DFT results

compound	space group	functional	shear modulus [GPa]	Young's modulus [GPa]	Poisson ratio	density [g/cm³]	hydrostatic bulk modulus [GPa]	universal anisotropy index
Ti6BAs2	P-62m	r2SCAN	105	257	0.23	5.59	155	0.09